According to DD-r²SCAN, a vacancy of Ca next to interstitial F in CaF2 [Fm-3m] (in its lowest form at each charge) (remark: not checked against measurements) has a relaxation volume in charge state 0 of 11.0 Å3.
At the r2SCAN level, I at a vacancy trap on the Si sublattice of orthorhombic NiSi [Pnma] (I coordination: 6 Ni + 3 Si) (remark: rough, from a coarse k-mesh) shows a trace of the relaxation volume tensor of 14.5 Å3.
According to DD-r²SCAN, an Al-on-Si substitution complexed with an interstitial H atom (Al_Si–H_i) in tetragonal ZrSiO4 [I4_1/amd] (global-minimum configuration found for each charge state) (remark: not checked against measurements) has a relaxation volume of the defect with charge +1, electron chemical potential at the VBM of 6.3 Å3 and a relaxation volume (charge state +1, electron reservoir at the CBM) of 10.6 Å3.
At the HSE06 level, an interstitial Cr atom (Cr_i) in 4H-SiC (at the global minimum of its migration energy profile) (remark: not checked against measurements) shows a relaxation volume of the defect with charge +1, electron chemical potential at the VBM of 7.8 Å3 and a relaxation volume (charge state +1, electron reservoir at the CBM) of 8.1 Å3.
According to r2SCAN, an As-on-Ga antisite complexed with a Cu-on-Ga substitution (As_Ga–Cu_Ga) in GaAs (global-minimum configuration found for each charge state) has a relaxation volume of the defect with charge +1, electron chemical potential at the VBM of -0.7 Å3, a relaxation volume (charge state +1, electron reservoir at the CBM) of 17.0 Å3, a biaxial strain coefficient of the defect formation energy ((001) plane, tensile positive), lowest value over all orientations, charge state +1, Fermi energy at the valence-band edge of -11 meV/%, a maximum dE_f/dε over defect orientations for biaxial tensile strain in the (001) plane, q = +1, E_F at the VBM of 34 meV/%, a rate of change of the formation energy with uniaxial-stress tensile strain along [110], q = +1, Fermi energy at the valence band edge, lowest value over orientations of -16 meV/% and a max ∂E_form/∂ε for [110] uniaxial stress, tension positive, maximum taken over orientations, charge state q = +1, ε_F = VBM of 50 meV/%.
According to DD-r²SCAN, a N-on-O substitution complexed with a Zn-on-Ga substitution (N_O–Zn_Ga) in β-Ga2O3 [C2/m] (global-minimum configuration found for each charge state) (remark: the pair may not be bound; not checked against measurements) has a relaxation volume of the defect with charge -1, electron chemical potential at the VBM of 5.9 Å3 and a relaxation volume (charge state -1, electron reservoir at the CBM) of -1.3 Å3.
At the HSE06 level, substitutional S complexed with an interstitial N atom (S_Si–N_i) in Si (global-minimum configuration found for each charge state) shows a relaxation volume of the defect with charge +1, electron chemical potential at the VBM of 10.5 Å3, a relaxation volume (charge state +1, electron reservoir at the CBM) of 7.7 Å3, a biaxial strain coefficient of the defect formation energy ((001) plane, tensile positive), lowest value over all orientations, charge state +1, Fermi energy at the valence-band edge of -121 meV/%, a maximum dE_f/dε over defect orientations for biaxial tensile strain in the (001) plane, q = +1, E_F at the VBM of -1 meV/%, a rate of change of the formation energy with uniaxial-stress tensile strain along [110], q = +1, Fermi energy at the valence band edge, lowest value over orientations of -131 meV/% and a max ∂E_form/∂ε for [110] uniaxial stress, tension positive, maximum taken over orientations, charge state q = +1, ε_F = VBM of 30 meV/%.
According to DD-r²SCAN, interstitial Ni in zinc-blende GaP [F-43m] (in the lowest form on its migration path) (remark: not checked against measurements) has a relaxation volume in charge state 0 of 5.8 Å3.
At the HSE06 level, a N-on-O substitution complexed with a Sb-on-Sn substitution (N_O–Sb_Sn) in rutile SnO2 [P4_2/mnm] (global-minimum configuration found for each charge state) (remark: not checked against measurements) shows a relaxation volume of the defect with charge +1, electron chemical potential at the VBM of -0.1 Å3 and a relaxation volume (charge state +1, electron reservoir at the CBM) of 8.7 Å3.
According to DD-r²SCAN, a Ge-on-Si substitution complexed with an interstitial H atom (Ge_Si–H_i) in low quartz (SiO2) (global-minimum configuration found for each charge state) (remark: not checked against measurements) has a relaxation volume of the defect with charge +1, electron chemical potential at the VBM of 1.0 Å3, a relaxation volume (charge state +1, electron reservoir at the CBM) of 21.7 Å3, a gradient of formation energy against tensile biaxial strain, (001) plane, charge +1, p-type limit (E_F at VBM) of 0 meV/%, a rate of change of the formation energy with uniaxial-stress tensile strain along [100], q = +1, Fermi energy at the valence band edge, lowest value over orientations of -17 meV/% and a max ∂E_form/∂ε for [100] uniaxial stress, tension positive, maximum taken over orientations, charge state q = +1, ε_F = VBM of 11 meV/%.
According to DD-r²SCAN, Mg on Al's site next to interstitial Cu in α-Al2O3 [R-3c] (in its lowest form at each charge) (remark: not checked against measurements) has a relaxation volume of the defect with charge +1, electron chemical potential at the VBM of 13.1 Å3 and a relaxation volume (charge state +1, electron reservoir at the CBM) of 21.2 Å3.
At the r2SCAN level, an interstitial Ru atom (Ru_i) in zircon-type HfSiO4 (at the global minimum of its migration energy profile) (remark: not checked against measurements) shows a relaxation volume of the defect with charge +1, electron chemical potential at the VBM of 9.3 Å3 and a relaxation volume (charge state +1, electron reservoir at the CBM) of 13.3 Å3.